Q: What does r2SCAN give for KPH2 (Imm2)?
A: The formation energy per atom is -0.35 eV per atom.